With harmonic transition-state theory on r2SCAN+rVV10//rev-vdW-DF2, we obtain for the reaction CH2CNCH2* → CH2NCCH* + H* on Ni/Si-terminated NiSi(111) (remark: the same calculation in rev-vdW-DF2 missed its lab check on barriers) a log10 of the reverse rate coefficient in s⁻¹ per surface site at 300 °C, for unit coverages of the reacting species of 3.5. Calculations on the gas-phase dissociation SnEtCl → SnEt + Cl with ωB97M-V//ωB97X-D3(BJ) (remark: not checked against measurements) yield a bond dissociation energy at 0 K of 4.00 eV. Calculations on a free pair of neutral oxygen and nickel atoms (lowest-energy state found, with respect to the isolated atoms) with scalar-relativistic MP2 (remark: not checked against measurements) yield an E_int at R = 0.9 Å of 39.47 eV, an E_int at R = 1 Å of 21.39 eV, an E_int at R = 1.1 Å of 10.22 eV, an E_int at R = 1.2 Å of 3.015 eV, an E_int at R = 1.3 Å of -0.492 eV and an E_int at R = 1.4 Å of -2.004 eV. Calculations on the 78.6° [110] (0 0 1)/(-7 7 2) asymmetric tilt grain boundary in CsCl-type RuAl with GGA-PBEsol (remark: not checked against measurements) yield a γ_GB of 1.68 J/m². Calculations on perovskite-type SrTiO3 in which zirconium replaces 1 of the titanium atoms in 4 formula units (fully strained (110) film on SrRuO3, space group P1, axes a_pc ≤ b_pc, single domain, T = 0 K, fixed strain) with GGA-PBEsol (remark: the same calculation in r2SCAN+rVV10 missed its lab check; for one orientation of the dopants; seems to include a switch that may be irreversible; the cell is polar, so this may be a frozen ferroelectric's response; r2SCAN+rVV10 missed a lab check of how strain shifts anatase's soft mode; omits the quantum motion that keeps real SrTiO3 non-polar) yield a polarisation response to a 1 MV/cm field normal to the film, in the more polarisable sense of 23.36 μC/cm2 and a stored energy density U (E = 1 MV/cm, out of plane, softer polarity) of 5.23 J/cm³. With binary-encounter-Bethe (BEB) theory on Hartree-Fock orbitals with an ωB97M-V threshold, we obtain for gaseous AlCl2(NEt2) (name: dichloro(diethylamido)aluminium) (remark: not checked against measurements) an ionization rate constant K_iz for Maxwellian electrons at T_e = 2 eV of 4.2e-16 m³/s, an ionization rate constant K_iz for Maxwellian electrons at T_e = 3 eV of 3.5e-15 m³/s, an ionization rate constant K_iz for Maxwellian electrons at T_e = 5 eV of 2.5e-14 m³/s and an ionization rate constant K_iz for Maxwellian electrons at T_e = 10 eV of 1.4e-13 m³/s. Calculations on the V_Si-Se_Si associate in silicon (charge +1, spin 1/2, about Cs symmetry, nucleus: Se with 3 Si at 2.43 to 2.44 Å, part of the defect, 3.9 Å from the atom with the most spin) with DD-PBE0 on HSE06 geometries yield a N↑ − N↓ in the atom's Voronoi cell of 0.009 electrons. Calculations on a free-standing (010) film of 7 cation layers cut from polar orthorhombic (Pca21) HfO2 (polar axis c, bare) with r2SCAN+rVV10 (remark: not checked against measurements) yield a layer-averaged cation Bader charge (cation layer 7, numbered from the side with the higher vacuum level) of 2.59 e. Calculations on a TiI2 surface species on C54-TiSi2(131) with Si and Ti in the outermost layer (axis lengths a < b < c) with r2SCAN+rVV10//rev-vdW-DF2 (remark: the same calculation in rev-vdW-DF2 missed its lab check) yield an energy of formation from Ti(s), HI(g) and H2(g) of -5.56 eV. With rev-vdW-DF2, we obtain for a parallel bilayer of HfSe2 in AbC AbC stacking (sites lettered from the bottom, anions in capitals) (remark: not checked against measurements) an interlayer shear mode frequency in the rigid-layer approximation of 15.4 1/cm and an interlayer breathing mode frequency in the rigid-layer approximation of 28.3 1/cm. Calculations on the gas-phase reaction AlH2Br → AlH + HBr with PBE0-D3(BJ) (remark: not checked against measurements) yield a heat of reaction at 298 K (ΔH, negative if exothermic) of 278.0 kJ/mol and a reaction entropy ΔS_r (298 K, 1 bar) of 121 J/(mol K). Calculations on the reaction of the HF2⁻ anion with Ge(OH)2F–OGe(OH)3 (model compound for GeO2) that cleaves the Ge–O linkage in water (3 added explicit waters, c(etchant) = 1 mol/L, along the associative path) with ωB97M-V/C-PCM//B3LYP-D4 (remark: this method missed its lab check) yield a Gibbs free energy of activation ΔG‡ at 25 °C for the greatest climb from the reactants or any previously reached minimum of 42.0 kJ/mol and a log10 of the reaction rate per bond in 1/s from the Eyring equation at 25 °C with 1 M etchant of 5.4. With CCSD(T)//ωB97X-D3(BJ), we obtain for dissociative electron attachment to gas-phase Co(O)H yielding O⁻ and CoH (remark: not checked against measurements; some of this molecule's thresholds have a large triples correction; spin-contaminated) a thermochemical threshold at 0 K of 2.89 eV. Calculations on an In atom (bonded to 6 O; 3.60 Å from the defect) at interstitial H (charge -1; as H on metal; nearest metals In at 1.9 Å, In at 2.1 Å, In at 2.9 Å, In at 3.0 Å and Zn at 3.4 Å) in amorphous indium gallium zinc oxide with an atomic ratio of In:Ga:Zn = 4:1:1 with HSE06 on r2SCAN geometries (remark: such values missed their lab check, which had only other elements; a learned potential made the glass; usually not the lowest form at this charge; the sign means little, as η is near 1) yield a ¹¹⁵In quadrupolar coupling constant C_Q of -253 MHz. With GGA-PBEsol, we obtain for perovskite-type SrTiO3 incorporating 2 H in the interstices and 1 vacancy on the Sr sublattice per 8 formula units (lowest-energy configuration found, zero stress, space group Pm, pseudocubic axes a ≤ b ≤ c, single-domain response at 0 K and constant strain) (remark: the same calculation in r2SCAN+rVV10 missed its lab check; the cell is polar, so this may be a frozen ferroelectric's response; omits the quantum motion that keeps real SrTiO3 non-polar) a smallest principal static dielectric constant ε_s,min of 37.5, a middle principal value of the diagonalised static permittivity tensor of 119 and a max. principal static k-value of 211. With RPBE-D3//r2SCAN+rVV10, we obtain for WCl6 on Si0.5Ge0.5(100)-(2×1):H, one H on every dimer atom (adsorbed as the whole molecule, 0.82 per square nanometre) (remark: not checked against measurements; the gap nearly closes, so it's sensitive to the cell and method; one random arrangement of the alloy) an E_slab+ads − E_slab − E_ads,free of -0.71 eV. With r2SCAN meta-GGA, we obtain for cubic ceria (space group Fm-3m, No. 225) (fluorite structure, uniaxial tension along [110], all other stress components relaxed) a volume strain ε_V in tension at ε = 1% of 0.3 %, a volume strain ε_V in tension at ε = 2.5% of 0.8 %, a volume strain ε_V in tension at ε = 5% of 1.7 %, a volume strain ε_V in tension at ε = 7.5% of 2.8 %, a volume strain ε_V in tension at ε = 10% of 4.0 % and a volume strain ε_V in tension at ε = 12.5% of 5.3 %. With r2SCAN+rVV10, we obtain for Ru_1 on Cu(111) a nearest-neighbour distance to Cu at the preferred adsorption site of 2.43 angstrom, a vertical distance above the outermost atom of the clean surface, at the minimum-energy site of 1.88 angstrom, a q_Bader at the most stable adsorption site of 0.10 e, an absolute Hirshfeld spin moment of the adatom at its most stable site of 2.62 Bohr magnetons and an energy in the hcp hollow less that in the fcc hollow of 0.010 eV. With LAK ΔSCF on r2SCAN geometries, we obtain for an In atom (neighbours O at 2.09, 2.15, 2.17, 2.20 and 2.30 Å; nearest metal In at 3.20 Å) in amorphous In-Ga-Zn oxide (In:Ga:Zn = 3:1:1) (defect-free, quenched sample 3) (remark: not checked against measurements; a learned potential made the glass) an In 3d core-level binding energy shift relative to the In average in the defect-free film of 0.45 eV. With transition-state theory on ωB97M-V//r2SCAN+rVV10, we obtain for acetic acid adsorbed on AlN(0001) with 3/4 ML NH2 and 1/4 ML NH3 on the top-layer Al atoms (at a gas pressure of 10 Pa, in a 1.00 nm² simulation cell) (remark: not checked against measurements; the polar slab has an unscreened field) a log10 of the equilibrium fractional coverage by the intact molecule at 250 °C, ignoring reactions of -7.3. Calculations on Sn on In's site in zinc-blende InAs (space group F-43m) with HSE06 + a hydrogenic model with r2SCAN's band mass (remark: spin-orbit coupling matters here, and is left out; this method missed its lab check) yield a (+1/0) donor level above the valence band of 0.43 eV and a (+1/0) donor level below the conduction band of 0.00 eV. With HSE06 + transition-state theory with a kT/h prefactor, we obtain for ordinary Ga–O bond in the vicinity of the interface of amorphous Al2O3 on amorphous InGaZn4O7 (0.3 Å into the amorphous InGaZn4O7 from interface 1, total charge 0, reaction: Ga-O + H2 → Ga-H + H-O) (remark: one path at one site in one model; an end point may not be fully relaxed; the products have a lower arrangement; not checked against measurements) a base-10 logarithm of the reverse rate constant (s⁻¹) including zero-point energy at 125 °C of 10.2 and a base-10 logarithm of the reverse rate constant (s⁻¹) including zero-point energy at 400 °C of 11.5. Calculations on perovskite-type SrHfO3 in which calcium replaces 6 of the strontium atoms in 8 formula units (single-domain crystal at 0 K modeled by one zero-stress SQS, strain held fixed, space group P21/m, pseudocubic lattice constants a ≤ b ≤ c) with DFT-LDA (remark: not checked against measurements) yield an ε_r along a between E = −1 and +1 MV/cm of 35.4, a P_a(1 MV/cm) − P_a(0) of 3.05 μC/cm2 and an energy-storage density W at E = 1 MV/cm (E ∥ a) of 1.52 J/cm³. Calculations on N solute at the Σ9(114)[1-10] STGB in bcc Mo (one solute per 0.84 nm² of boundary area) with GGA-PBEsol (remark: only its sign in r2SCAN was checked against measurements) yield a Rice-Wang change in work of separation per solute atom, solute left in its as-cleaved position (negative if embrittling) of -0.01 eV.